formula  theory  bulk modulus B [GPa]
MnP-type zirconium monotelluride  r²SCAN+rVV10  95